{"compound": "SrO termination of the clean tetragonal SrTiO3(001) surface", "system": "etch step SF4(g) → F (on 2 Sr) + F (on 3 Sr and 1 Ti) + SF2 (on 2 O and 2 Sr) (SF4 breaking its S-F bond), 1.21 nm² surface cell", "method": "r2SCAN+rVV10", "remark": "the saddle covers only a later part of the step", "Bader charge of the reacting Sr atom at the transition state [e]": 1.66, "Bader charge of the reacting O atom at the transition state [e]": -1.37, "Bader charge of the reacting S atom at the transition state [e]": 2.24, "Bader charge of the reacting F atom at the transition state [e]": -0.71}